Calculated properties

O₂ as a molecular interstitial in an amorphous oxide with cation composition Ga:Zn = 1:1, EF = E_CBM, with respect to O₂(g) | HSE06 (remark: a learned potential made the glass; not checked against measurements, and a related check on crystals missed; without dispersion) | standard deviation over sites beside voids of the formation energy (charge 0) 0.27 eV | standard deviation over sites beside voids of the formation energy (charge -1) 0.43 eV | standard deviation over sites beside voids of the formation energy (charge -2) 0.31 eV
AlH(CH₃) on RuAl(100), Al-terminated, precovered with acac (2.5 nm⁻²), 1.61 nm² cell, acac: acetylacetonate | r²SCAN+rVV10//rev-vdW-DF2 (remark: the same calculation in rev-vdW-DF2 missed its lab check on clean surfaces; the clean surface's cell may differ in width) | change in adsorption energy from the clean surface (positive if weaker) -1.11 eV
*CH₃CH₂C → *CH₃CHC + *H on Mo₅Si₃(110) (Si-terminated) | rev-vdW-DF2 (remark: this method missed its lab check) | activation barrier from the adsorbed reactant 0.48 eV
2H-MoS2 in P63/mmc, Ta on Mo's site next to interstitial H, 2H polytype, at the measured lattice, charge 0, atom: Ta with 1 H at 1.92 Å and 6 S at 2.42 to 2.47 Å, part of the defect | PBEsol ΔSCF on r²SCAN geometries (remark: such values missed their lab check, which had only other elements; the frozen core may make Ta's shifts 10 to 20% too large) | core-level Ta 4f binding-energy shift (relative to Ta on Mo's site at charge -1) 0.67 eV